First-principles data

compound, space group, system, theory, work function [eV]
PdPtS2, Pmm2, "(110) surface, 6.0 Å film", DFT (PBEsol), 5.47
γ′-TaCo3 (111) surface, -, t_film = 4.1 Å, DFT (PBEsol), 4.85
V2MnCo (110) surface, No. 123, t_film = 4.0 Å, vdW-DF-cx, 4.32
orthorhombic WP2 (010) surface, -, t_film = 5.6 Å, DFT (PBEsol), 5.06